Computed values

* MoO2Cl2 + HCOOH → MoO(HCOO)(OH)Cl2 addition transition state in the gas phase, on the singlet potential energy surface: ωB97X-D3(BJ) breaking H–O bond length 1.84 angstrom, order of the breaking hydrogen-oxygen bond from Mayer analysis 0.07, length of the forming Mo–O bond 2.00 angstrom, MBO(Mo···O) for the bond being formed 0.73, length of the forming H–O bond 0.99 angstrom, MBO(H···O) for the bond being formed 0.87
* transition state of the gas-phase reaction MoCp2 + Si(OH)(NH2)3 → MoH(OSi(NH2)3)Cp2, triplet path; second reactant: a molecular model of a silanol on nitride; surface modeled: silicon nitride: ωB97X-D3(BJ) breaking H–O bond length 1.62 angstrom, order of the breaking hydrogen-oxygen bond from Mayer analysis 0.10, length of the forming Mo–H bond 1.67 angstrom, MBO(Mo···H) for the bond being formed 0.69, length of the forming Mo–O bond 2.75 angstrom, MBO(Mo···O) for the bond being formed 0.26
* the gas-phase reaction MoO2(acac)2 + C6H5OH → MoO(OC6H5)(acac)2(OH), second reactant: a molecular model of a phenolic hydroxyl; surface modeled: an oxidised carbon mask, or a resist; acac: acetylacetonate: ωB97X-V product H-O distance for the bond that was broken 3.21 angstrom, Mayer bond order of the broken H-O bond in the product 0.00, d(Mo–O) of the new bond in the product 1.89 angstrom, Mo-O Mayer BO (bond formed, product) 0.94, d(H–O) of the new bond in the product 0.97 angstrom, H-O Mayer BO (bond formed, product) 0.91